Computed values

Within HSE06, the nitrogen–vacancy complex (NSe–VZn) in ZnSe (zinc selenide) (remark: N_Se–v_Zn can rearrange into a lower defect) is found to have a binding energy of the complex (positive means attraction) for E_F = E_v + E_g/2 of -0.43 eV and a binding energy of the complex (positive means attraction) for n-type limit, E_F = E_c of -1.61 eV.
The yttrium–yttrium complex (YHf–YHf) in HfZrO4 (HZO) (Pc) (long-range-ordered alloy) was studied in HSE06 (remark: the host may rearrange around Y_Hf–Y_Hf(+2); the host may rearrange around Y_Hf(+1)), where its binding energy of the complex (positive means attraction) for Fermi level at the host's own trapped hole's level equals 0.23 eV.